{"formula": "isolated Ir adatom at an Zn-alloyed B-type step edge on Ir(111) (Zn in alternate edge sites)", "xc": "r2SCAN+rVV10", "remark": "this method missed its lab check on barriers; the adatom is metastable, as it's lower once it enters or rearranges the surface; the added element's arrangement is assumed", "interlayer diffusion barrier by the exchange (push-out) mechanism, from the upper step edge [eV]": 0.484, "Ehrlich–Schwoebel barrier for exchange (step-descent saddle energy minus terrace saddle energy) [eV]": -0.121}
{"formula": "4H-SiC", "case": "complex of vanadium incorporated on the Si sublattice and Mg incorporated on the Si sublattice, 4H polytype, charge -2, spin 1/2, on the quasi-cubic site of Si and the quasi-cubic site of Si, about C1 symmetry, nucleus: V with 4 C at 1.85 to 2.01 Å, part of the defect and with the most spin", "xc": "HSE", "remark": "transition-metal guests' couplings missed their lab check; the orbital term is left out, and may be large", "isotropic ⁵¹V hyperfine coupling constant [MHz]": -70.3, "⁵¹V anisotropic hyperfine coupling constant b (A∥ = A_iso + 2b) [MHz]": -92.0}